Q: What does rVV10 give for N substituting for S (site 2 of 3) in NbW3S3Se5 (space group Pm) (1 in 6)?
A: The substitution energy is 1.64 eV.

Task: estimate the SG4 result for the (001) face of zirconium cobalt silicide ZrCoSi (space group Pnma, no. 62) (10.6 Å film).
Answer: work function 3.32 eV

Task: estimate the DFT-PBEsol result for the (110) face of intermetallic HfZrMoZn (space group P4mm, no. 99) (7.1 Å film).
Answer: surface energy 2.04 J/m²

Task: estimate the DFT-HSE06 result for intermetallic TaCu₂Al (space group P4mm, no. 99).
Answer: density of states within about 0.2 eV of the Fermi level 0.297 states/eV per atom and mean Fermi velocity 7.246 10⁵ m/s

Task: estimate the BEEF-vdW result for intermetallic TiNbZnSn (space group Pmmm, no. 47).
Answer: density of states within about 0.4 eV of the Fermi level 0.549 states/eV per atom

Task: estimate the SevenNet-0 (machine-learned potential) result for intermetallic Au₅CuSn₆ (space group P-31m, no. 162).
Answer: volume 23.1 Å³ per atom

Q: What does DFT-r2SCAN give for the (100) face of intermetallic HfTiCu₃ (space group P4/nmm, no. 129) (6.3 Å film)?
A: The density of states within about 0.2 eV of the Fermi level is 0.737 states/eV per atom.

Task: estimate the DFT-PBEsol result for a Cr dopant on an Au site in intermetallic AuIn₂ (space group Fm-3m, no. 225) (1 in 8).
Answer: density of states within about 0.4 eV of the Fermi level 0.384 states/eV per atom, spin polarisation near the Fermi level -7.13 %, net spin moment of the cell 3.858 μB and largest spin moment on one atom 3.331 μB

Task: estimate the DFT-PBEsol result for a Cu dopant on a Pd site (site 2 of 2) in sodium palladium germanide NaPd₃Ge₂ (space group Imma, no. 74) (1 in 18).
Answer: substitution energy 1.10 eV

Task: estimate the optB86b-vdW result for the (100) face of intermetallic Mg₈Pd₂Sn₃ (space group Cmmm, no. 65) (13.0 Å film) (remark: doubtful).
Answer: density of states within about 0.2 eV of the Fermi level 0.356 states/eV per atom

Task: estimate the optB88-vdW result for a neutral Mo vacancy (site 1 of 4) in V3Mo5N8 (space group P2/m) (32-atom cell, from the pure elements) (remark: doubtful: it includes the strain energy of another functional's geometry).
Answer: defect formation energy 2.68 eV

Task: estimate the OFR2 result for Zr₂Ir₂Cu₂AlGa (space group P-4m2, no. 115).
Answer: calculated band gap 0.00 eV

Task: estimate the DFT-r2SCAN result for the neutral Au vacancy (4-fold site) in intermetallic La₂AgAu₃Sn₄ (space group P-4m2, no. 115) (30-atom cell).
Answer: mean outward shift of the defect site's first shell of neighbours -0.217 Å and largest shift of a host atom 0.224 Å

Task: estimate the DFT-PBEsol result for a Cd dopant on an Al site (next to 1 Al and 4 Au) in barium gold aluminum silicide Ba₂Au₂Al₆Si₃ (space group I4mm, no. 107) (1 in 12).
Answer: density of states within about 0.4 eV of the Fermi level 0.338 states/eV per atom

Q: What does PBEsol+DMFT give for intermetallic Pd₂AgSn (space group C2/m, no. 12)?
A: The largest lasting moment of a d shell in the paramagnet is 0.009 μB, the largest instantaneous moment of a d shell is 0.647 μB and the mass enhancement of the quasiparticles is 1.016.

Q: What does DFT (LDA) give for Sc₈As₄SbPSe₂ (space group C2/m, no. 12) (remark: doubtful: it includes the strain energy of another functional's geometry)?
A: The energy of formation is -1.53 eV per atom.

Q: What does DFT-HSE06 give for the (100) face of intermetallic Sr₃Mg₂Zn₇ (space group C2/m, no. 12) (9.3 Å film)?
A: The calculated band gap is 0.00 eV.

Task: estimate the rVV10 result for a Mg dopant on a Ga site (next to 1 In and 3 Se) in indium gallium selenide InGaSe₂ (space group P-6m2, no. 187) (1 in 12).
Answer: substitution energy -0.43 eV

Q: What does DFT-r2SCAN give for a Sc dopant on a Sr site (site 2 of 2) in sodium strontium thallium chloride NaSr₂TlCl₆ (space group R3, no. 146) (1 in 8)?
A: The lattice constant a is 7.397 Å, the lattice constant c is 19.54 Å, the mean distance from the doped site to its 6 nearest neighbours is 2.642 Å and the change in volume per atom is -2.446 %.

Q: What does r²SCAN+rVV10 give for a 2D sheet of FeCoPI (space group Pmm2, no. 25) (1 layer)?
A: The energy of formation is 0.22 eV per atom.

Task: estimate the DFT-PBEsol result for a Rh dopant on a Si site in beta-lutetium pyrosilicate (1 in 6).
Answer: substitution energy 9.18 eV

Q: What does HISS+SOC give for the (010) surface of Bi2InS4I (space group C2/m) (9.8 Å film)?
A: The calculated smallest direct gap is 1.926 eV.

Task: estimate the DFT (LDA) result for a neutral Cu interstitial in intermetallic CaAgBi (space group Cmc2₁, no. 36) (24-atom cell, from the pure elements) (remark: doubtful: it includes the strain energy of another functional's geometry).
Answer: defect formation energy 1.24 eV

Task: estimate the PET-MAD-S 1.6 (machine-learned potential) result for the strontium platinum germanide Sr₃Pt₄Ge₂ (space group C2/m, no. 12).
Answer: energy of formation -0.93 eV per atom